Computed values

r2SCAN on r2SCAN+rVV10 geometries run on Ir(111) with a quarter monolayer of O adsorbed at fcc hollows in a (2×2) pattern, C atom (bonded to H and C, and to O of the surface) of intact adsorbed C2H2, θ = 0.98 nm⁻² (remark: a bond of the surface opens) finished: ground-state partial charge on C from Bader analysis = 0.78 e, Bader atomic charge q(C) in the core-hole final state, hole charge counted = -0.39 e, Bader electron gain ΔN of the adsorbate in response to core ionization (overestimates the transferred charge) = 1.37
ωB97M-V/SMD//B3LYP-D4 run on the first intermediate in the aqueous cleavage of the Si-Si bond of SiH2(NH2)-SiH3 (a cluster model of silicon-rich nitride) by HF2⁻, 3 further explicit waters, etchant at 1 mol/L, associative path; at this point: adduct finished: WBI of the Si–Si bond to the leaving group = 0.97, q_IAO(central Si) = 0.85 e, q_IAO(leaving Si) = 0.34 e, Wiberg bond order (WBO) of the new silicon–fluorine bond = 0.41
optB86b-vdW on r2SCAN geometries run on molybdenum disilicide (MoSi2) (I4/mmm), Co dissolved, rich limits from the elemental reference phases or the onset of spontaneous vacancy formation, neglecting secondary compound phases (remark: the same calculation in r2SCAN missed its lab check; may not be converged with the cell's size; this route is in doubt) finished: equilibrium activation energy Q for diffusion via Mo vacancies in the Mo-rich limit, measured from its lowest-energy site = 9.63 eV, activation energy for Si-vacancy-mediated diffusion at equilibrium under Mo-rich conditions, referenced to the most stable site = 2.08 eV, activation energy for Mo-vacancy-mediated diffusion at equilibrium under Si-rich conditions, referenced to the most stable site = 7.83 eV, equilibrium activation energy Q for diffusion via Si vacancies in the Si-rich limit, measured from its lowest-energy site = 4.41 eV
HSE06 run on ordered Hf0.5Zr0.5O2 (Pc), substitutional La impurity at the Hf site paired with an O monovacancy, polar orthorhombic phase, Hf and Zr in alternate (001) planes, charge -2, spin 1/2, on the O site with 2 Hf and 1 Zr at a mean 2.11 Å, about C1 symmetry, nucleus: Zr with 7 O at 2.00 to 2.29 Å, with the most spin (remark: hardly checked against measurements for such a metal; much of the isotropic part may be the PAW potential's error; the isotropic part is numerically unsure by about 3 MHz; the orbital term is left out, and may be large; the isotropic part lacks core polarization) finished: isotropic component of the ⁹¹Zr hyperfine tensor = 25.2 MHz
r2SCAN+rVV10 run on hydroxylated α-Al2O3(0001) slab carrying 15.3 bridging OH groups per square nanometre, reaction OH* + H2O2 → OOH* + H2O (surface group's replacement), 1.37 nm² supercell finished: saddle-point distance R(H···O) of the bond formed in the reaction = 1.05 Å, saddle-point distance R(Al···O) of the bond formed in the reaction = 2.08 Å, TS bond length of the scissile O-H bond = 1.51 Å, transition-state Al-O bond length, shorter of the two bonds broken = 1.95 Å, transition-state Al-O bond length, longer of the two bonds broken = 2.94 Å
r2SCAN + T-matrix and Boltzmann transport run on zinc(II) oxide (ZnO), Mg interstitial, defects of charge +2 at 1 × 10²⁰ cm⁻³, no scattering by free electrons or holes (remark: this method missed its lab check on dopants that give free carriers; the defect's scattering is probably a little low; the longest shear waves are probably too slow; rough, as an atom is too loosely held to be harmonic) finished: average phonon-defect scattering rate at 0.5 THz = 4.9 ns⁻¹, average phonon-defect scattering rate at 1 THz = 3.4 ns⁻¹
r2SCAN with HSE06 band edges run on zircon-type ZrSiO4, substitutional vanadium impurity at the Si site (remark: a further charge may be stable; this method missed its lab check) finished: maximum stable charge state, q_max = 1 e
rev-vdW-DF2 run on Ni(Me-amd)2 adsorbed on Ni/Si-terminated NiSi(111) precovered with 1.3 Me-amd per nm², 1.54 nm² cell, Me-amd: N,N'-dimethylacetamidinate finished: net adsorbate charge (Bader partitioning of the electron density) = -1.46 e, ΔWF on adsorption = -0.74 eV, highest harmonic wavenumber of the adsorbate = 3065 1/cm
r2SCAN with half a core hole run on amorphous ternary oxide containing indium and gallium in a mole ratio of 2 to 1, O atom (neighbours Ga at 1.79 Å (which has 4 O), In at 2.10 Å (6 O), In at 2.13 Å (6 O)), quenched structure 3, no defects, broadening of 1 eV, energy axis shifted so the ZnO peak matches experiment (remark: not checked against measurements; a learned potential made the glass) finished: peak absorption cross section at the oxygen K edge (1st peak out of 2) = 0.88 Mb, X-ray absorption cross-section σ at the 2nd of 2 O K-edge peaks = 1.15 Mb
rev-vdW-DF2 run on C on S's site in free-standing monolayer MoS2 (2H) under 4% biaxial tension finished: q at E_F = E_VBM + E_g/2 = 0.00 e
rev-vdW-DF2 run on α-cristobalite SiO2(101) with 4.9 single silanols per nm², band of the O-H stretch of hydrogen-bonded OH bonded to Si (one mode per cell) at the reacting site before the step O-Hf(OMe)3* → O-HfH(OMe)2* + H2C=O (earlier: Hf(OMe)4 monomer binds at O-H and loses OMe as MeOH), 1.6 nm² cell (remark: such values missed their lab check in r2SCAN+rVV10) finished: ν̃_harm = 3260 1/cm
r2SCAN+rVV10//rev-vdW-DF2 run on OH adsorbed on the Mo(321) surface precovered with 3.0 × 10^14 (CH3)3CN/cm², surface cell area 1.67 nm² (remark: the same calculation in rev-vdW-DF2 missed its lab check on clean surfaces; the layer has a lower arrangement that the search missed; the search may have missed a lower arrangement of the layer) finished: formation energy with H2O(g) and H2(g) as reference states = -1.84 eV
HSE06 run on H_i near the a-HfO2/a-In2O3 interface, within amorphous In2O3, 2.3 Å off interface 1, attached to 1 O in charge state q = +1, to 2 In in charge state q = -1, electron chemical potential at the VBM of a-In2O3, H2 molecules as reference (remark: one site in one model; includes a wider rearrangement of the stack; not checked against measurements) finished: E_form(q = +1) = -3.31 eV
PBEsol on rescaled r2SCAN geometries run on NbAs (I41md), free-standing 0.68 nm thick (112) film, 6 atomic layers, unlike faces with the top one Nb-terminated, with 3.2 N atoms/nm² adsorbed in an ordered layer on the top face, 300 K, current along [1-10] (remark: not checked against measurements; functionals differ widely on its moments) finished: width-normalized ballistic conductance at ΔE_F = -0.2 eV = 1.20 G₀/nm, width-normalized ballistic conductance at ΔE_F = -0.1 eV = 1.28 G₀/nm, width-normalized ballistic conductance at ΔE_F = +0.1 eV = 1.71 G₀/nm, width-normalized ballistic conductance at ΔE_F = +0.2 eV = 1.90 G₀/nm
PBEsol on HSE06 geometries run on beta-gallium(III) oxide (C2/m), substitutional Be impurity at the Ga site paired with a substitutional C impurity at the O site, charge 0, spin 1/2, on the Ga site with 4 O at a mean 1.84 Å and the O site with 3 Ga at a mean 1.87 Å, about C1 symmetry, nucleus: Ga with 4 O at 1.92 to 2.19 Å and 1 C at 1.99 Å, 1.99 Å from the atom with the most spin (remark: this charge is never the stable one) finished: C_Q(⁶⁹Ga) = -42.4 MHz, spin-up minus spin-down electron count in the atom's Voronoi cell = 0.007 electrons
RPBE on r2SCAN geometries run on tungsten semicarbide (W2C) (P-31m), vacancy-assisted Fe migration, substituting for W, as a complex with a vacant W site (remark: not checked against measurements; activation energies built on it missed their lab check) finished: activation energy for migration in the [001] direction = 2.66 eV, E_m (3D), upper bound = 2.72 eV, highest saddle-point energy for solute jumps, relative to the most stable solute–vacancy pair = 1.65 eV
HSE06 + transition-state theory with r2SCAN prefactors run on oxygen vacancy in amorphous indium–gallium oxide (In:Ga atomic ratio 3:1), model 6 (180 atoms/cell) (remark: a learned potential made the glass; not checked against measurements; corrected for the glass's own relaxation) finished: common logarithm of the defect's diffusion coefficient in cm² s⁻¹, charge state +2, 100 °C = -17.6
DD-r2SCAN run on wurtzite AlN (P63mc), P on Al's site, net spin 1 μB at charge -3 and 0 μB at charge -4 (remark: one charge is never the lowest (negative U); an unsure charge correction; such values missed their lab check) finished: vertical defect-to-conduction-band transition energy, initial charge -4 = 1.49 eV, vertical emission energy for radiative capture of a hole by the defect in charge state -4 = 5.16 eV
r²SCAN run on CuAu-I ordered In0.5Ga0.5As, substitutional S impurity at the As site paired with a Ga monovacancy, In and Ga in alternate (001) planes (the real alloy is mostly random), charge -2, Cs symmetry, local vibrational mode: the 2nd highest of 2 finished: harmonic frequency shift Δω for ³⁴S relative to ³²S at the defect's sulfur site = -7.1 1/cm
PBEsol on HSE06 geometries run on MgO (Fm-3m), vanadium (V, which isn't a vacancy) on Mg's site, charge +2, spin 1/2, about D4h symmetry, nucleus: Mg with 6 O at 2.06 to 2.13 Å, 3.01 Å from the atom with the most spin, mean of 4 alike finished: ²⁵Mg NQCC = -1.44 MHz, spin-up minus spin-down electron count in the atom's Voronoi cell = 0.003 electrons
PBE0-D3(BJ)/SMD//B3LYP-D4 run on the aqueous cleavage of the Si-O bond of Si(OSi(OH)3)(OH)2-OSi(OH)3 (a cluster model of SiO2) by water (helped by H3PO4), 3 further explicit waters, etchant at 1 mol/L, associative path (remark: this method missed its lab check; in ωB97M-V/SMD it lies below a neighboring minimum, so is no barrier from that side) finished: Gibbs free energy of the first transition state (Si-O bond formation) relative to the separated reactants at 25 °C = 51.3 kJ/mol
rev-vdW-DF2 run on Al(CH3CH(CH2)CH3)(EtCp) adsorbed on Al/Ru-terminated RuAl(110) (remark: this method missed its lab check; an adsorbate's ring lies on the surface, and has nearly left its metal; some starts fell apart, so it may be short-lived) finished: formation energy E_f with respect to solid aluminum and gaseous CH4 and H2 = 6.41 eV
ωB97M-V//r2SCAN+rVV10 run on MgCp2 adsorbed on bare Cu2O(111), coverage 0.81 per nm², intact (remark: not checked against measurements; partly dissociated, with a bond stretched by over 18%; a bond of the surface opens) finished: adsorption energy, negative when adsorption is favourable = -2.25 eV
r2SCAN-D4/SMD//B3LYP-D4 with 12 explicit outer waters run on reaction [Ca(C6H6O7)(H2O)5](aq) ⇌ [Ca(C6H5O7)(H2O)5]⁻(aq) + H⁺(aq), ligand, in any protonation state: citrate (remark: the same calculation in ωB97M-V/SMD missed its lab check; the method's mean absolute error on like measurements is 2.6 log units) finished: pK_a at 25 °C = 3.3